Calculated properties

According to GGA-PBEsol, the (110) face of intermetallic RhCo (space group No. 141) (9.0 Å slab) has a work function of 4.6 eV.
According to vdW-DF-cx, the (110) face of intermetallic PtAuAg2 (space group No. 25) (4.6 Å slab) has a work function of 5.3 eV.
At the GGA-PBEsol level, the (110) face of intermetallic HfZrAg (space group No. 123) (6.8 Å slab) shows a density of states within about 0.2 eV of the Fermi level of 1.519 states/eV per atom.
At the r²SCAN level, the (110) surface of TiTaNbRh (space group P4mm) (4.5 Å film) shows a density of states within about 0.2 eV of the Fermi level of 1.020 states/eV per atom.
According to GGA-PBEsol, Sc2MnGe2 (scandium manganese germanide) (space group No. 127) (remark: not the ground state; without LO-TO splitting) has a highest zone-center phonon of 297 cm⁻¹.
According to r²SCAN+rVV10, the (100) face of CsCdAs (cesium cadmium arsenide) (space group No. 129) (11.5 Å slab) has a surface energy of 0.5 J/m².
According to HISS, a neutral fluorine vacancy defect (VF) (next to 1 Ag, 1 F and 2 Ni) in Ni2AgZnF8 (nickel silver zinc fluoride) (space group No. 65) (24 atoms per supercell) (remark: not the ground state) has a net spin moment of the cell of 7 μB and a largest spin moment on one atom of 1.806 μB.
At the r²SCAN+SOC level, the (0001) face of intermetallic TaIr3 (space group No. 166) (17.8 Å slab) shows a work function of 5.4 eV.
According to PBEsol+U+D3, Cu substituting for Mg in SrMg2F6 (space group P-31m) (1 in 6) has a net spin moment of the cell of 1 μB and a largest spin moment on one atom of 0.799 μB.
According to r²SCAN, intermetallic U2Co2Sn (space group No. 127) (remark: doubtful) has a magnetic moment of 0.5 μB per atom.
At the r²SCAN+rVV10 level, a fluorine substitutional on oxygen (FO) in Na2SO3 (sodium sulfite) (space group No. 147) (1-in-18 replacement) shows a net spin moment of the cell of 1 μB and a largest spin moment on one atom of 0.197 μB.
According to HSE03, the (010) face of Fr2Na3I5 (francium sodium iodide) (space group No. 12) (4.9 Å slab) has an ionization energy of 5.8 eV.
At the GGA-PBEsol level, intermetallic Ag3Al7 (space group No. 12) shows a lowest optical phonon at the zone centre (negative if imaginary) of 42.23 cm⁻¹.
At the HSE06 level, a tungsten substitutional on aluminum (WAl) in rhombohedral LAO (1-in-8 replacement) (remark: doubtful: it includes the strain energy of another functional's geometry) shows a substitution energy of 5.9 eV.
According to r²SCAN+D3(BJ)-ATM+SOC, a calcium substitutional on yttrium (CaY) in intermetallic Mg2YPd3 (space group No. 123) (1-in-4 replacement) has a density of states within about 0.4 eV of the Fermi level of 0.383 states/eV per atom.
At the HSE06 level, a neutral lead vacancy defect (VPb) (next to 2 S, 3 Se and 1 Te) in Pb6S2Se3Te (space group No. 2) (36 atoms per supercell) shows a theoretical widest gap near the Fermi level of 1.019 eV and a theoretical gap between filled and empty levels of 0.000 eV.
At the GGA-PBEsol level, Te substituting for As in CaMn2As2 (space group P-3m1) (1 in 12) shows a density of states within about 0.4 eV of the Fermi level of 0.534 states/eV per atom, a net spin moment of the cell of 0.029 μB and a largest spin moment on one atom of 3.526 μB.
At the SevenNet-0 (machine-learned potential) level, Ag3Na9Sb4O16 (space group No. 3) shows a bulk modulus of 49 GPa.
According to r²SCAN, the (100) face of InAlO3 (indium aluminum oxide) (space group No. 62) (5.2 Å slab) has a surface energy of 1.5 J/m².
At the r²SCAN level, intermetallic MnFeCoPd (space group No. 99) (remark: doubtful: it relaxed to a cell whose proportions differ from the given one's by over 8%) shows a density of states within about 0.2 eV of the Fermi level of 0.618 states/eV per atom, a mean Fermi velocity of 3.349 10⁵ m/s, a spin polarisation near the Fermi level of -57.72 %, a shear modulus (Hill average) of 73.38 GPa, a Young's modulus (Hill average) of 189.4 GPa and an elastic constant C11 of 217.7 GPa.
According to WC, a neutral oxygen interstitial defect (O_i) in ordered Hf0.5Zr0.5Au (space group No. 99) (vs. pure elements, 32 atoms/cell) (remark: doubtful: it includes the strain energy of another functional's geometry) has a formation energy of -5.3 eV.
According to GGA-PBEsol, intermetallic TaFe4In (space group No. 216) has a density of states within about 0.4 eV of the Fermi level of 0.819 states/eV per atom, a spin polarisation near the Fermi level of -5.22 % and a largest spin moment on one atom of 1.800 μB.
According to HSE06+D3(BJ), PtSnS3Se (space group No. 8) (remark: doubtful) has an electron effective mass of 0.42 electron masses.
At the r²SCAN level, the (010) surface of ZnTiO3 (space group Cmc21) (13.7 Å film) shows a surface energy of 0.6 J/m².
At the HISS level, an isolated sheet of CoCl3 (cobalt(III) chloride) shows a theoretical widest gap near the Fermi level of 4.157 eV and a theoretical gap between filled and empty levels of 4.157 eV.
At the DD-RSH-CAM level, a neutral Te-on-Be antisite in Mg2BeCd3Te6 (space group P3m1) (48-atom cell) (remark: doubtful) shows a theoretical widest gap near the Fermi level of 0.932 eV and a theoretical gap between filled and empty levels of 0.932 eV.
According to GGA-PBEsol, a neutral magnesium vacancy defect (VMg) (site 2 of 3) in intermetallic CaMg5Sc4 (space group No. 123) (vs. pure elements, 40 atoms/cell) has a formation energy of 1.5 eV.
According to LDA, the (100) face of intermetallic NiAl2 (space group No. 12) (12.8 Å slab) (remark: doubtful: it includes the strain energy of another functional's geometry) has a surface energy of 1.4 J/m².
At the GGA-PBEsol level, the (111) face of Rb2MnI6 (rubidium manganese iodide) (space group No. 225) (6.4 Å slab) shows an ionization energy of 5.4 eV.
At the r²SCAN level, Fe substituting for Pb in alpha-PbO2 (space group Pbcn) (12.5% Fe) (remark: doubtful: the moment doesn't fit the electron count, so bands are partly filled on this k-mesh) shows a net spin moment of the cell of 3.408 μB and a largest spin moment on one atom of 2.675 μB.
At the r²SCAN level, MoSi2-type AlAu2 (space group No. 139) shows a lattice constant a of 9.429 Å and a lattice constant c of 17.68 Å.
According to GGA-PBEsol, a neutral arsenic interstitial (As_i) in Ni2AgAsO6 (space group No. 146) (vs. pure elements, 40 atoms/cell) (remark: doubtful: the cell isn't fully relaxed) has a formation energy of -0.1 eV.